Computed values

| formula | case | functional | remark | largest atomic spin magnetic moment [μB] |
|---|---|---|---|---|
| scheelite-type VLuO4 | Ir_{V} defect, sublattice concentration 1/4 | r2SCAN | doubtful | 0.882 |